r2SCAN+rVV10 predicts that tetragonal In2SbTe in P4/mmm has a unscreened plasma energy of free electrons of 6.02 eV, a least unscreened plasma energy over polarisations of 5.85 eV, a lowest plasmon of 13.88 eV, a sunlight absorbed by an opaque piece of 39 %, a daylight through a 10 nm film of 13 % and a width of hyperbolic range of 0.00 eV.
r2SCAN predicts that monoclinic PdAg6Au2 in C2/m has a unscreened plasma energy of free electrons of 7.63 eV, a least unscreened plasma energy over polarisations of 7.39 eV, a plasmonic quality −ε1/ε2 at 633 nm of 1.7, a sunlight absorbed by an opaque piece of 20 %, a daylight through a 10 nm film of 44 % and a width of hyperbolic range of 0.00 eV.
r2SCAN predicts that 3R-LiTiS2 in R-3m has a unscreened plasma energy of free electrons of 1.78 eV, a least unscreened plasma energy over polarisations of 0.09 eV, a lowest plasmon of 1.42 eV, a width of clear window above plasmon of 0.77 eV, a sunlight absorbed by an opaque piece of 70 % and a daylight through a 10 nm film of 77 %.
r2SCAN gives monoclinic Ni3RhB2 in C2/m a unscreened plasma energy of free electrons of 4.08 eV, a least unscreened plasma energy over polarisations of 3.66 eV, a lowest plasmon of 18.09 eV, a sunlight absorbed by an opaque piece of 43 %, a daylight through a 10 nm film of 26 % and a width of hyperbolic range of 0.00 eV.
r2SCAN predicts that tetragonal Sr2RhAuC in P4/mmm has a unscreened plasma energy of free electrons of 4.36 eV, a least unscreened plasma energy over polarisations of 2.26 eV, a lowest plasmon of 9.56 eV, a plasmonic quality −ε1/ε2 at 633 nm of 0.09, a sunlight absorbed by an opaque piece of 50 % and a daylight through a 10 nm film of 37 %.
r2SCAN gives tetragonal Mg2PtAu4 in I4/mmm a unscreened plasma energy of free electrons of 3.79 eV, a least unscreened plasma energy over polarisations of 2.35 eV, a plasmonic quality −ε1/ε2 at 633 nm of 0.55, a sunlight absorbed by an opaque piece of 35 %, a daylight through a 10 nm film of 25 % and a width of hyperbolic range of 0.00 eV.
r2SCAN predicts that tetragonal Sc5Ni4Ir in P4/mmm has a unscreened plasma energy of free electrons of 5.40 eV, a least unscreened plasma energy over polarisations of 5.26 eV, a lowest plasmon of 13.26 eV, a plasmonic quality −ε1/ε2 at 633 nm of 0.29, a sunlight absorbed by an opaque piece of 41 % and a daylight through a 10 nm film of 48 %.
r2SCAN predicts that CuAu6Zn8 in R-3 has a unscreened plasma energy of free electrons of 6.84 eV, a least unscreened plasma energy over polarisations of 6.76 eV, a plasmonic quality −ε1/ε2 at 633 nm of 0.73, a sunlight absorbed by an opaque piece of 24 %, a daylight through a 10 nm film of 28 % and a width of hyperbolic range of 0.00 eV.
r2SCAN predicts that hexagonal Pd2CuZn3Ga3 in P-62m has a unscreened plasma energy of free electrons of 5.99 eV, a least unscreened plasma energy over polarisations of 5.46 eV, a lowest plasmon of 13.73 eV, a plasmonic quality −ε1/ε2 at 633 nm of 0.47, a sunlight absorbed by an opaque piece of 29 % and a daylight through a 10 nm film of 17 %.
r2SCAN predicts that MgCu7 in Fm-3m has a unscreened plasma energy of free electrons of 8.20 eV, a lowest plasmon of 10.05 eV, a plasmonic quality −ε1/ε2 at 633 nm of 2.0, a sunlight absorbed by an opaque piece of 19 %, a daylight through a 10 nm film of 46 % and a mean interband ε2 from 800 to 2500 nm of 9.2.
r2SCAN+rVV10 gives Y2BiSe in R-3m a unscreened plasma energy of free electrons of 3.94 eV, a least unscreened plasma energy over polarisations of 3.67 eV, a lowest plasmon of 15.34 eV, a sunlight absorbed by an opaque piece of 60 %, a daylight through a 10 nm film of 49 % and a width of hyperbolic range of 0.00 eV.
r2SCAN predicts that orthorhombic CaSc5In6 in Immm has a unscreened plasma energy of free electrons of 3.09 eV, a least unscreened plasma energy over polarisations of 2.98 eV, a lowest plasmon of 12.41 eV, a sunlight absorbed by an opaque piece of 43 %, a daylight through a 10 nm film of 22 % and a width of hyperbolic range of 0.00 eV.